First-principles data

Task: estimate the r2SCAN result for GaMnRuTi [F-43m, cubic] (remark: metallic, and in good metals electrons carry most of the heat).
Answer: Pugh's ratio B/G 2.78, P-wave velocity V$_{P}$ 5.16 km/s, shear wave velocity 2.54 km/s, v$_{m}$ 2.86 km/s, Θ$_{D}$ 353 K and κ$_{min}$ 0.98 W/m-K